Computed values

Q: What does r2SCAN meta-GGA give for ordered Ba0.5Ca0.5S (P4/mmm, #123)?
A: The ρ is 3.49 g/cm³, the ΔE vs. competing phases is 133 meV/atom and the cohesive energy is 4.82 eV per atom.

Task: estimate the the study of a defect (r²SCAN, against HSE06's band edges) result for the point defect As_i in B1 cadmium oxide.
Answer: energy of formation of the defect with the Fermi energy at the gap centre, in the growth limit that favours it 0.18 eV and interstitial formation energy at mid-gap (elemental reference) 0.01 eV

Task: estimate the r²SCAN+D4 result for the (01-15) surface of As3Se4 (R-3m) (remark: perhaps lowered by a distortion).
Answer: surface energy 0.1 J m⁻²

Task: estimate the r2SCAN meta-GGA result for Nb2VB6 (P6/mmm, #191).
Answer: magnetic moment per atom 0.0 Bohr magnetons per atom

Q: What does r2SCAN meta-GGA give for La27Ir17Zn (P1, #1)?
A: The ρ is 9.72 g/cm³, the ΔE vs. competing phases is 20 meV/atom, the cohesive energy is 5.79 eV per atom and the total DOS at the Fermi energy is 0.79 per eV per atom.

Task: estimate the r2SCAN meta-GGA result for CaPdZn (Pnma, #62).
Answer: ΔE_f -0.6 eV per atom

Task: estimate the r²SCAN, against HSE06's band edges result for the point defect Y_Ca in Ca2PO3N (Pnma, #62).
Answer: donor transition level below the conduction band minimum 0.80 eV and deepest defect energy level (above the VBM or below the CBM, whichever is closer) 0.80 eV

Task: estimate the r2SCAN meta-GGA result for the (111) surface plane of Sr8Ta15PO48 (P1, #1).
Answer: surface energy 1.1 J m⁻²